r²SCAN molecular dynamics predicts that one impact of a neutral 25 eV Xe atom on Br-Si(100)(2×1) with one Si-Br bond on each dimer atom (incidence normal to the surface, impact site 0.1 Å from the uppermost Si atom, passing 0.77 Å from Br sitting 2.1 Å above the top and 0.10 Å from Si sitting at the top, target at 0 K, depths relative to the host's topmost atom, positive down) (remark: one trajectory, not a mean) has a slab kinetic energy at 675.3 fs of 4.10 eV.